Calculations on lithium metathiogermanate (100) in Cc, No. 9 with r²SCAN+rVV10 (remark: may be polar) yield a surface energy of 0.70 J/m2.
Calculations on the (112) surface of Mn3Fe in Immm with r²SCAN yield a surface energy of 1.99 J/m2.
Calculations on the (110) surface of LiBeAs in F-43m with r²SCAN yield a surface energy of 0.52 J/m2.
Calculations on TiHg (211) in P4/mmm, No. 123 with r²SCAN yield a surface energy of 1.44 J/m2.
With r²SCAN, we obtain for the (114) surface of Fe9ZnGe2 in I4/mmm a surface energy of 1.91 J/m2.
Calculations on ordered TiGe1.5Si0.5 (131) in C2221, No. 20 with r²SCAN yield a surface energy of 1.44 J/m2.
Calculations on Fe3Pd5 (010) in Cmmm, No. 65 with r²SCAN yield a surface energy of 1.85 J/m2.
With r²SCAN, we obtain for YRh2B2C (101) in I4/mmm, No. 139 a surface energy of 2.04 J/m2.
Calculations on arsenic monosulfide (11-1) in C2/c, No. 15 with r²SCAN+rVV10 yield a surface energy of 0.16 J/m2.
Calculations on MgNiAl3 (001) in P21/m, No. 11 (non-spin-polarized) with r²SCAN yield a surface energy of 1.18 J/m2.
With r²SCAN, we obtain for HoFe2B2 (116) in I4/mmm, No. 139 a surface energy of 2.29 J/m2.
With r²SCAN, we obtain for the (101) facet of cesium tetrafluoroaurate(III) in Immm, No. 71 a surface energy of 0.20 J/m2.
With r²SCAN, we obtain for the (100) surface of GdScO3 in Pnma a surface energy of 1.37 J/m2.
With r²SCAN, we obtain for the (100) surface of Zr8C3O2 in C2/m a surface energy of 1.60 J/m2.
With PBEsol, we obtain for the (10-3) surface of Sc6CP2 in P21/c a surface energy of 1.46 J/m2.
With r²SCAN, we obtain for actinium oxyfluoride (110) in F-43m, No. 216 a surface energy of 0.81 J/m2.
Calculations on yttrium monoaluminate (121) in Pnma, No. 62 with r²SCAN+rVV10 yield a surface energy of 1.90 J/m2.
Calculations on Cd2Si2As3P (101) in C2, No. 5 with r²SCAN yield a surface energy of 0.68 J/m2.
With r²SCAN+rVV10, we obtain for the (01-18) surface of CdSn2Sb2 in R-3m (remark: perhaps lowered by a distortion) a surface energy of 0.53 J/m2.
Calculations on In2SnO5 (110) in I41/amd, No. 141 with r²SCAN yield a surface energy of 1.19 J/m2.
Calculations on MnPdSb6 (021) in C2/m, No. 12 with r²SCAN yield a surface energy of 0.57 J/m2.
Calculations on SrIn2 (10-12) in P63/mmc, No. 194 with r²SCAN+rVV10 yield a surface energy of 0.83 J/m2.
With r²SCAN, we obtain for Sr2PtAs2 (112) in Immm, No. 71 a surface energy of 0.72 J/m2.
Calculations on HfZr2N (061) in Cmc21, No. 36 with r²SCAN yield a surface energy of 1.94 J/m2.